DFT results

A Cu–Mg defect pair (Cu<sub>i</sub>–Mg<sub>Hf</sub>) in m-HfO<sub>2</sub> (in its lowest form at each charge) was studied in DD-r2SCAN (remark: not checked against measurements), where its lowest principal value of the elastic dipole (positive if it expands the crystal) (charge +1, Fermi level at the valence band top) equals 0.0 eV, its middle principal value of the elastic dipole (positive if it expands the crystal) (charge +1, Fermi level at the valence band top) equals 3.6 eV and its highest principal value of the elastic dipole (positive if it expands the crystal) (charge +1, Fermi level at the valence band top) equals 9.1 eV.
P in an interstitial position (P<sub>i</sub>) in 4H-SiC (in the lowest form on its migration path) was studied in r²SCAN (remark: a rival form or path lies close; not checked against measurements), where its lowest principal value of the elastic dipole (positive if it expands the crystal) (charge -1, Fermi level at the valence band top) equals 24.4 eV, its middle principal value of the elastic dipole (positive if it expands the crystal) (charge -1, Fermi level at the valence band top) equals 34.0 eV and its highest principal value of the elastic dipole (positive if it expands the crystal) (charge -1, Fermi level at the valence band top) equals 40.7 eV.